DFT results

Task: estimate the r2SCAN+rVV10 result for LaCo2AsN (Cmcm, No. 63).
Answer: total magnetic moment per atom 0.60 μB per atom

Q: What does optB88-vdW give for Ti5GeSi2 (Ama2, No. 40)?
A: The near-Fermi-level density of states (DOS, window half-width ≈ 0.4 eV) is 0.721 states/eV per atom.

Q: What does HSEsol give for K3RbCd2Cl4Br4 (Amm2, No. 38)?
A: The calculated band gap E_g is 3.93 eV.

Task: estimate the rev-vdW-DF2 result for W6S8Te3Se (Cm, No. 8) (remark: doubtful: the gap is so narrow that the bands may be crossed or inverted).
Answer: calculated band gap E_g 0.08 eV